{"formula": "monoclinic Ba₂BiTaO₆", "case": "+2% (100) biaxial strain", "xc": "DFT (PBEsol)", "remark": "without LO-TO splitting", "top zone-centre optical mode [1/cm]": 738}
{"formula": "rhombohedral CdGa₄P₄Se", "sg": "No. 160", "xc": "BEEF-vdW", "conduction-band effective mass [m_e]": 0.08}
{"formula": "trigonal SnGeSi", "sg": "No. 164", "xc": "vdW-DF3-opt2", "electronic DOS in a window of about ±0.2 eV centered on the Fermi energy [states/eV per atom]": 0.038}
{"formula": "trigonal SrCaCu₂Ga₂", "sg": "No. 164", "xc": "vdW-DF3-opt1", "volume [Å³ per atom]": 20.9}
{"formula": "orthorhombic SnPtSe₄", "sg": "No. 74", "xc": "DFT (r2SCAN)", "conduction-band effective mass [m_e]": 0.36}
{"formula": "tetragonal Ba₂RuRhGe₂", "sg": "No. 115", "case": "uniaxial strain ∥ [100]: +1%, transverse dimensions constant", "xc": "DFT (PBEsol)", "remark": "without LO-TO splitting", "top zone-centre optical mode [1/cm]": 255}
{"formula": "PbBi2SnO6", "sg": "R3", "xc": "hybrid DFT (HSE06)", "theoretical Eg [eV]": 3.41}
{"formula": "Hf3ZrN", "sg": "Pm-3m", "xc": "DFT (LDA)", "ΔHf [eV per atom]": -0.90}